Calculated properties

monoclinic HfO₂, S at the O position adjacent to Y at the Hf position (S_{O}–Y_{Hf}), charge +1, on the O site with 3 Hf at 2.04 to 2.14 Å, atom: S with 1 O at 1.71 Å, 3 Hf at 2.51 to 2.67 Å and 1 Y at 2.71 Å, part of the defect by PBEsol ΔSCF on r²SCAN geometries (remark: such values missed their lab check, which had only other elements) → core-level S 2p binding-energy shift (relative to S on O's site at charge 0) 2.70 eV
C in Fd-3m, S on C's site next to a vacancy of C, charge 0, atom: S with 6 C at 1.95 Å, part of the defect by PBEsol ΔSCF on r²SCAN geometries (remark: such values missed their lab check, which had only other elements; one k-point can split like atoms by about 0.3 eV) → core-level S 2p binding-energy shift (relative to S on C's site at charge +2) -3.58 eV
amorphous Al2O3 on monolayer MoS2, added S atom (bonded to 1 S at 2.02 Å and 1 Al at 2.41 Å with an angle of 120°; 0.6 Å into the amorphous Al2O3 from the interface) at S on O's site (charge +2; 0.6 Å into the amorphous Al2O3 from the interface) in a stack by HSE06 ΔSCF on HSE06+D3(BJ) geometries (remark: atoms' shifts narrowly missed their lab check; one small model of the interface; includes a wider rearrangement of the stack; atoms move off their sites; includes this model's interface dipole) → core-level S 2p binding-energy shift (relative to the mean line inside the monolayer MoS2 without the defect) 0.63 eV
zinc-blende GaP in F4̄3m, S at the P position adjacent to interstitial H (S_{P}–Hᵢ), charge 0, atom: S with 3 Ga at 2.37 Å, part of the defect by r²SCAN ΔSCF (remark: such values missed their lab check, which had only other elements; one k-point can split like atoms by about 0.3 eV) → core-level S 2p binding-energy shift (relative to S on P's site at charge +1) -0.79 eV, initial-state part of the S 2p shift (relative to S on P's site at charge +1) -0.88 eV, final-state (screening) part of the S 2p shift (relative to S on P's site at charge +1) 0.09 eV
zinc-blende GaAs, S at the As position adjacent to Sn at the Ga position (S_{As}–Sn_{Ga}), charge 0, atom: S with 3 Ga at 2.36 to 2.37 Å, part of the defect by HSE06 ΔSCF on r²SCAN geometries (remark: such values missed their lab check, which had only other elements; one k-point can split like atoms by about 0.3 eV) → core-level S 2p binding-energy shift (relative to S on As's site at charge +1) -1.24 eV
wurtzite AlN in P63mc, Be on Al's site next to S on N's site, charge 0, atom: S with 1 Be at 2.12 Å and 3 Al at 2.20 to 2.24 Å, part of the defect by HSE06 ΔSCF on r²SCAN geometries (remark: such values missed their lab check, which had only other elements) → core-level S 2p binding-energy shift (relative to S on N's site at charge +1) -0.89 eV
zinc-blende InP in F4̄3m, P-on-In antisite defect adjacent to S at the P position (P_{In}–S_{P}), charge +1, atom: S with 3 In at 2.52 Å and 1 P at 3.16 Å, part of the defect by PBEsol ΔSCF on r²SCAN geometries (remark: such values missed their lab check, which had only other elements; one k-point can split like atoms by about 0.3 eV) → core-level S 2p binding-energy shift (relative to S on P's site at charge +1) -0.78 eV
zinc-blende ZnS in F-43m, Cl on S's site next to interstitial H, charge 0, atom: S with 4 Zn at 2.31 to 2.33 Å, 2.9 Å from the defect by HSE06 ΔSCF on r²SCAN geometries (remark: such values missed their lab check, which had only other elements) → core-level S 2p binding-energy shift (relative to the perfect crystal) -0.15 eV
a-SiO₂ on monolayer MoS₂, S atom (bonded to 3 Mo at 2.35 to 2.36 Å; 1.0 Å from the defect's centre; 1.6 Å into the monolayer MoS2 from the interface) at an S vacancy (charge 0; 1.5 Å into the monolayer MoS2 from the interface) in a stack by r²SCAN ΔSCF on HSE06+D3(BJ) geometries (remark: atoms' shifts narrowly missed their lab check; one small model of the interface; includes a wider rearrangement of the stack; atoms move off their sites) → core-level S 2p binding-energy shift (relative to the same atom without the defect) -0.09 eV
2H-MoS₂, Re at the Mo position adjacent to a Mo vacancy defect (Re_{Mo}–Vac_{Mo}), 2H polytype, at the measured lattice, charge -1, atom: S with 2 Mo at 2.34 to 2.38 Å, 2.5 Å from the defect by r²SCAN ΔSCF (remark: such values missed their lab check, which had only other elements) → core-level S 2p binding-energy shift (relative to the perfect crystal) -1.52 eV, initial-state part of the S 2p shift (relative to the perfect crystal) -1.27 eV, final-state (screening) part of the S 2p shift (relative to the perfect crystal) -0.25 eV